Calculated properties

- Ba₂PbNbO₆ (No. 123): r²SCAN formation energy -2.67 eV per atom
- CdZnSiGeO₆ (No. 146): PBEsol formation energy -1.88 eV per atom